Computed values

Calculations on AlMo4S8 in R3m, No. 160 with DFT-r2SCAN yield a mean atoms-in-molecules (AIM) charge on Al of 2.33 e, a mean atoms-in-molecules (AIM) charge on Mo of 1.28 e and a mean atoms-in-molecules (AIM) charge on S of -0.93 e.